Computed values

HSE06 gives the N_O defect in amorphous InGaZnO4 (O site, d(O–In) = 2.06, 2.21, 2.24 Å and d(O–Zn) = 2.16 Å in the defect-free structure) (remark: a learned potential made the glass; not checked against measurements, and a related check on crystals missed; a single hole may be bound too weakly; one site in one model) a donor ionization energy (+1/0) of 1.58 eV and a (+1/0) charge transition level above the VBM of 0.99 eV.